Calculated properties

compound	space group	functional	result
EuPdIn	P-62m	DFT (r2SCAN)	zz component of the Eu electric-field-gradient tensor in its principal axis system -4.55 ×10²¹ V/m²; quadrupole asymmetry parameter for europium 0.90; magnitude of C_Q(Eu) 99.4 MHz; max. NQR freq. (Eu) 26.7 MHz; zz component of the In electric-field-gradient tensor in its principal axis system 0.45 ×10²¹ V/m²; quadrupole asymmetry parameter for indium 0.10
BaAg2F5	C2/m	r2SCAN+rVV10	zz component of the Ag electric-field-gradient tensor in its principal axis system -4.88 ×10²¹ V/m²; quadrupole asymmetry parameter for silver 0.53; zz component of the Ba electric-field-gradient tensor in its principal axis system 1.67 ×10²¹ V/m²; quadrupole asymmetry parameter for barium 0.40; magnitude of C_Q(Ba) 9.51 MHz; max. NQR freq. (Ba) 4.88 MHz
TaVGe	P-62m	DFT (r2SCAN)	zz component of the Ta electric-field-gradient tensor in its principal axis system 12.1 ×10²¹ V/m²; quadrupole asymmetry parameter for tantalum 0.61; magnitude of C_Q(Ta) 931 MHz; max. NQR freq. (Ta) 192 MHz; zz component of the V electric-field-gradient tensor in its principal axis system 2.19 ×10²¹ V/m²; quadrupole asymmetry parameter for vanadium 0.37
La2Rh4SnAs3	P-4m2	DFT (r2SCAN)	zz component of the La electric-field-gradient tensor in its principal axis system -4.98 ×10²¹ V/m²; quadrupole asymmetry parameter for lanthanum 0.89; magnitude of C_Q(La) 24.8 MHz; max. NQR freq. (La) 4.86 MHz; zz component of the Sn electric-field-gradient tensor in its principal axis system -18.4 ×10²¹ V/m²; quadrupole asymmetry parameter for tin 0.00
YCoSn2	Cmcm	DFT (r2SCAN)	zz component of the Y electric-field-gradient tensor in its principal axis system -3.68 ×10²¹ V/m²; quadrupole asymmetry parameter for yttrium 0.76; zz component of the Co electric-field-gradient tensor in its principal axis system 4.87 ×10²¹ V/m²; quadrupole asymmetry parameter for cobalt 1; magnitude of C_Q(Co) 49.4 MHz; max. NQR freq. (Co) 9.47 MHz
Nb2W3B2	C2/m	DFT (r2SCAN)	zz component of the Nb electric-field-gradient tensor in its principal axis system 3.90 ×10²¹ V/m²; quadrupole asymmetry parameter for niobium 0.24; magnitude of C_Q(Nb) 30.2 MHz; max. NQR freq. (Nb) 5.01 MHz; zz component of the B electric-field-gradient tensor in its principal axis system 0.31 ×10²¹ V/m²; quadrupole asymmetry parameter for boron 0.33
C10H18O10Sr	P-1	r2SCAN+rVV10	zz component of the Sr electric-field-gradient tensor in its principal axis system -4.09 ×10²¹ V/m²; quadrupole asymmetry parameter for strontium 0.46; magnitude of C_Q(Sr) 30.1 MHz; max. NQR freq. (Sr) 4.94 MHz
CaIrZn11	C2/m	DFT (r2SCAN)	zz component of the Ca electric-field-gradient tensor in its principal axis system -2.07 ×10²¹ V/m²; quadrupole asymmetry parameter for calcium 0.18; magnitude of C_Q(Ca) 2.04 MHz; max. NQR freq. (Ca) 0.435 MHz